Computed values

compound & space group & case & theory & remark & result \\
\hline
4H-SiC & - & P–P complex (P_C–P_Si), 4H polytype, charge +1, spin 1/2, on the hexagonal site of C and the quasi-cubic site of Si, about Cs symmetry, nucleus: Si with 4 C at 1.88 to 1.89 Å, 2.77 Å from the atom with the most spin, mean of 2 alike & HSE06 & this charge is never the stable one & net spin on the atom (in its Voronoi cell) 0.045 electrons; net s spin on the atom (in its PAW sphere) 0.002 electrons; net p spin on the atom (in its PAW sphere) 0.002 electrons; net d spin on the atom (in its PAW sphere) 0.009 electrons \\
ordered Hf0.5Zr0.5O2 & Pc, monoclinic & Rh substitutional on Hf (Rh_Hf), polar orthorhombic phase, Hf and Zr in alternate (001) planes, charge +1, spin 1, about C1 symmetry, nucleus: Hf with 7 O at 2.02 to 2.40 Å, 3.43 Å from the atom with the most spin & r2SCAN on HSE06 geometries & - & net spin on the atom (in its Voronoi cell) 0.001 electrons \\
α-Al2O3 & R-3c, rhombohedral & Tc substitutional on Al (Tc_Al), charge +2, spin 1, about C1 symmetry, nucleus: Tc with 6 O at 1.85 to 1.99 Å, part of the defect and with the most spin & HSE06 & - & net spin on the atom (in its Voronoi cell) 1.546 electrons; net s spin on the atom (in its PAW sphere) 0.007 electrons; net p spin on the atom (in its PAW sphere) 0.006 electrons; net d spin on the atom (in its PAW sphere) 1.511 electrons; net f spin on the atom (in its PAW sphere) 0.002 electrons \\
c-Si & - & Ca interstitial (Ca_i), charge 0, spin 1, about C3v symmetry, nucleus: Si with 4 Si at 2.36 Å, 7.07 Å from the atom with the most spin, mean of 6 alike & r2SCAN on HSE06 geometries & probably depends on the cell's size & net spin on the atom (in its Voronoi cell) 0.005 electrons \\
HfSiO4 & I41/amd & Si on Hf's site next to Si on Hf's site, charge +3, spin 3/2, about C1 symmetry, nucleus: Si with 4 O at 1.60 to 1.71 Å, part of the defect, 7.06 Å from the atom with the most spin & HSE06 & - & net spin on the atom (in its Voronoi cell) 0.000 electrons \\
monoclinic HfO2 & P21/c & Sc on Hf's site next to Si on Hf's site, charge 0, spin 1/2, about C1 symmetry, nucleus: Hf with 7 O at 2.05 to 2.24 Å, 3.1 Å from the atom with the most spin & DD-PBE0 on HSE06 geometries & a lower, rearranged state exists & net spin on the atom (in its Voronoi cell) -0.004 electrons \\
hexagonal La2O3 & P-3m1 & Fe on La's site, charge +3, spin 2, about C1 symmetry, nucleus: O with 1 Fe at 1.73 Å and 3 La at 2.65 to 2.79 Å, 1.73 Å from the atom with the most spin & r2SCAN on HSE06 geometries & this charge is never the stable one; a lower, rearranged state exists & net spin on the atom (in its Voronoi cell) 0.179 electrons \\
wurtzite AlN & P63mc & O on N's site next to S on N's site, charge +1, spin 1/2, about C1 symmetry, nucleus: Al with 2 N at 1.86 to 1.87 Å, 1 O at 1.97 Å and 1 S at 2.28 Å, with the most spin & PBEsol on HSE06 geometries & this charge is never the stable one & net spin on the atom (in its Voronoi cell) 0.273 electrons \\
monoclinic ZrO2 & - & Cl–H complex (Cl_O–H_i), charge -1, spin 1/2, on the O site with 3 Zr at a mean 2.09 Å, about C1 symmetry, nucleus: Zr with 6 O at 2.04 to 2.38 Å, 1 H at 2.11 Å and 1 Cl at 2.73 Å, 3.56 Å from the atom with the most spin & HSE06 & - & net spin on the atom (in its Voronoi cell) 0.020 electrons; net s spin on the atom (in its PAW sphere) 0.002 electrons; net d spin on the atom (in its PAW sphere) 0.015 electrons \\
wurtzite GaN & P6_3mc, hexagonal & Mg–Mn complex (Mg_Ga–Mn_Ga), charge +1, spin 1, about Cs symmetry, nucleus: N with 1 Mn at 1.76 Å, 2 Ga at 2.02 Å and 1 Mg at 2.14 Å, 1.76 Å from the atom with the most spin & r2SCAN on HSE06 geometries & - & net spin on the atom (in its Voronoi cell) 0.005 electrons \\
MgO & Fm-3m & Fe on Mg's site, charge -1, spin 3/2, about D2h symmetry, nucleus: O with 5 Mg at 2.00 to 2.08 Å and 1 Fe at 2.23 Å, 2.23 Å from the atom with the most spin, mean of 4 alike & r2SCAN on HSE06 geometries & - & net spin on the atom (in its Voronoi cell) 0.026 electrons \\
cassiterite (SnO2) & - & Sb–vacancy complex (Sb_Sn–V_Sn), charge -2, spin 1/2, about C1 symmetry, nucleus: Sn with 6 O at 2.06 to 2.07 Å, 3.56 Å from the atom with the most spin & PBEsol on HSE06 geometries & not fully relaxed & net spin on the atom (in its Voronoi cell) -0.001 electrons \\
zinc-blende Si0.5Ge0.5 & - & W substitutional on Si (W_Si), an ordered alloy, charge 0, spin 1, about Td symmetry, nucleus: W with 4 Ge at 2.48 to 2.49 Å, part of the defect and with the most spin & DD-PBE0 on HSE06 geometries & - & net spin on the atom (in its Voronoi cell) 1.647 electrons \\
beta-Ga2O3 & C2/m & Ti on Ga's site next to Zn on Ga's site, charge +1, spin 1/2, on the Ga site with 4 O at a mean 1.84 Å and the Ga site with 6 O at a mean 2.00 Å, about C1 symmetry, nucleus: Ga with 6 O at 1.93 to 2.07 Å, 2.04 Å from the atom with the most spin & PBEsol on HSE06 geometries & - & net spin on the atom (in its Voronoi cell) -0.004 electrons \\
Ga1 In1 O4 Zn1 & P2/m, monoclinic & W substitutional on Ga (W_Ga), Ga and Zn ordered in rows, charge +2, spin 1/2, about Cs symmetry, nucleus: In with 6 O at 2.12 to 2.29 Å, 3.69 Å from the atom with the most spin, mean of 2 alike & PBEsol on HSE06 geometries & sensitive to the k-mesh & net spin on the atom (in its Voronoi cell) 0.006 electrons \\
zinc-blende GaAs & F-43m & As on Ga's site next to Ga on As's site, charge -1, spin 1/2, about C3v symmetry, nucleus: Ga with 4 As at 2.44 to 2.46 Å, 2.46 Å from the atom with the most spin, mean of 6 alike & DD-PBE0 on HSE06 geometries & this charge is never the stable one & net spin on the atom (in its Voronoi cell) 0.017 electrons \\
beta-Si3N4 & P63/m & Hf on Si's site next to Hf on Si's site, charge -1, spin 1/2, about C1 symmetry, nucleus: Si with 4 N at 1.64 to 1.74 Å, 3.1 Å from the atom with the most spin & PBEsol on HSE06 geometries & - & net spin on the atom (in its Voronoi cell) 0.015 electrons \\
anatase TiO2 & I4_1/amd, tetragonal & Al–F complex (Al_Ti–F_O), charge +1, spin 1/2, about C1 symmetry, nucleus: Al with 5 O at 1.84 to 1.94 Å and 1 F at 1.90 Å, part of the defect, 1.94 Å from the atom with the most spin & DD-PBE0 on HSE06 geometries & a lower, rearranged state exists & net spin on the atom (in its Voronoi cell) -0.005 electrons \\
cubic Y2O3 & Ia-3 & F on O's site next to N on O's site, charge +1, spin 1/2, about C1 symmetry, nucleus: F with 4 Y at 2.33 to 2.53 Å, part of the defect, 2.96 Å from the atom with the most spin & HSE06 & - & net spin on the atom (in its Voronoi cell) 0.000 electrons; net p spin on the atom (in its PAW sphere) 0.001 electrons \\
diamond-cubic Ge & Fd-3m & Bi on Ge's site next to a vacancy of Ge, at the measured lattice, charge 0, spin 1/2, about Cs symmetry, nucleus: Ge with 3 Ge at 2.46 to 2.49 Å, 3.59 Å from the atom with the most spin & DD-PBE0 on HSE06 geometries & probably depends on the cell's size; sensitive to the k-mesh & net spin on the atom (in its Voronoi cell) 0.001 electrons \\
3C-GaP & - & O–Te complex (O_P–Te_P), charge +1, spin 1/2, about C1 symmetry, nucleus: P with 4 Ga at 2.34 to 2.36 Å, 2.36 Å from the atom with the most spin & DD-PBE0 on HSE06 geometries & this charge is never the stable one & net spin on the atom (in its Voronoi cell) 0.050 electrons \\
sinoite (Si2N2O) & - & Sc substitutional on Si (Sc_Si), charge 0, spin 1/2, about C1 symmetry, nucleus: Si with 1 O at 1.61 Å and 3 N at 1.71 to 1.75 Å, 1.75 Å from the atom with the most spin & PBEsol on HSE06 geometries & - & net spin on the atom (in its Voronoi cell) -0.003 electrons \\